Computed values

orthorhombic LiB₆C [Amm2] was studied in r²SCAN, where its net magnetic moment equals 0.00 μB/atom.
Within r²SCAN, orthorhombic W₂ReFeB₃ [Cmcm] (remark: the magnetic order is undecided) is found to have a net magnetic moment of 0.18 μB/atom.
Within r²SCAN+rVV10, monoclinic AlTeF₇ [C2/m] is found to have a net magnetic moment of 0.00 μB/atom.
Within r²SCAN, Y4As3Se [Pm-3m] is found to have a net magnetic moment of 0.00 μB/atom.
HfSe [P-6m2] was studied in r²SCAN, where its net magnetic moment equals 0.00 μB/atom.
Within r²SCAN+rVV10, rhombohedral Cu₂Bi₃I₂ [R3̄m] is found to have a net magnetic moment of 0.00 μB/atom.
Within r²SCAN, monoclinic Sn₂Nb₂O₇ [P2/c] is found to have a net magnetic moment of 0.00 μB/atom.
orthorhombic Y₂Hf₃ [Pbcm] was studied in r²SCAN (remark: the magnetic order is undecided), where its net magnetic moment equals 0.03 μB/atom.
monoclinic Li₄₈MoO₂₂N [Pm] was studied in r²SCAN, where its net magnetic moment equals 0.00 μB/atom.
Within r²SCAN, monoclinic BiNb₁₁Te₁₆ [Pm] is found to have a net magnetic moment of 0.00 μB/atom.
rhombohedral TaReO₆ [R3] was studied in r²SCAN, where its net magnetic moment equals 0.00 μB/atom.
ZnSiO3 [Pnma] was studied in r²SCAN+rVV10, where its net magnetic moment equals 0.00 μB/atom.